Calculated properties

Task: estimate the DFT-PBE result for half-Heusler FeNbSb.
Answer: calculated minimum direct band gap 1.166 eV

Task: estimate the DFT-PBE result for BiAl2ScO6 in No. 146.
Answer: calculated minimum direct band gap 2.828 eV